| compound | case | functional | remark | ionization potential (IP) [eV] |
|---|---|---|---|---|
| BiTeI | sheet, +1% biaxial strain in its plane | HSE03 | doubtful | 6.28 |
| LiCuBr$_2$ | 2D sheet | LDA | - | 5.69 |
| Bi$_2$Te$_2$Se | 2D sheet | PBE+D3 | doubtful | 5.39 |
| GeCrTe$_3$ | 2D sheet | r²SCAN | - | 5.20 |
| Ge$_2$Bi$_3$SbTe$_8$ | 2D sheet, ε$_{biax}$ = +1.5% in plane | HSE06@PBE | - | 5.32 |
| GaTe | 2D sheet, in the unit cell of GaSe | LAK | - | 4.75 |
| ordered GaSe$_{0.75}$S$_{0.25}$ | 2D sheet | GGA-PBEsol | doubtful | 5.98 |
| GeBi$_2$S$_4$ | 2D sheet | HSE | doubtful | 6.40 |
| SnSSe | 2D sheet | GGA-PBE | doubtful | 6.21 |
| ordered W$_{0.5}$Mo$_{0.5}$Se$_2$ | 2D sheet | optB88-vdW | - | 5.40 |
| ordered W$_{0.5}$Mo$_{0.5}$S$_2$ | 2D sheet | rSCAN | - | 6.09 |
| Pt$_3$CdSe$_4$ | 2D sheet, in the unit cell of Pt$_3$GeSe$_4$ | GGA-PBE | doubtful | 5.30 |
| BiSb$_3$Se$_6$ | 2D sheet, ε$_{biax}$ = +1.5% in plane | WC | - | 5.74 |
| SnS$_2$ | 2D sheet, ε$_{biax}$ = +3% in plane | PBEsol+D3(BJ) | - | 6.87 |
| SnSe | sheet, +1.2% biaxial strain in its plane | r²SCAN | - | 4.87 |
| VSSe | 2D sheet, ε$_{biax}$ = -1% in plane | r²SCAN | doubtful | 6.19 |